Computed values

1. hexagonal ReMnB<sub>4</sub> (#187): DFT (LDA) TD-DFT optical penetration depth δ<sub>p</sub> at λ = 30.4 nm 37.6 nm, TD-DFT optical penetration depth δ<sub>p</sub> at λ = 58.4 nm 5.8 nm, R(30.4 nm) from TDDFT 0.88 %, R(58.4 nm) from TDDFT 41.8 %